Within PBEsol on HSE06 geometries, Bi on Al's site in alpha-Al2O3 (R-3c) (charge -1, spin 1/2, about C3 symmetry, nucleus: Al with 6 O at 1.88 to 1.99 Å, 3.2 Å from the atom with the most spin) (remark: the isotropic part lacks core polarization) is found to have an isotropic component of the aluminum-27 hyperfine interaction of 13.0 MHz and a b(²⁷Al) = (A$_∥$ − A$_{iso}$)/2 of 2.38 MHz.
Si$_{Al}$–C$_{N}$ in wurtzite aluminium nitride (P6$_3$mc) (charge +1, spin 1/2, about Cs symmetry, nucleus: Al with 4 N at 1.88 to 1.94 Å, 2.95 Å from the atom with the most spin) was studied in PBEsol on HSE06 geometries (remark: the isotropic part lacks core polarization), where its isotropic component of the aluminum-27 hyperfine interaction equals 9.73 MHz and its b(²⁷Al) = (A$_∥$ − A$_{iso}$)/2 equals 0.45 MHz.